{"formula": "near-interface C_O in an a-HfO2/a-In2O3 stack", "case": "depth in a-In2O3 = 6.4 Å, relative to interface 1", "xc": "HISS", "remark": "one site in one model; one charge is only metastable; the glass itself may hold the carrier; includes a wider rearrangement of the stack; a lower state of another sort isn't counted; an unsure charge correction; the same calculation in HSE06 missed its lab check", "+6/+4 CTL referenced to the VBM of amorphous In2O3 [eV]": 3.30}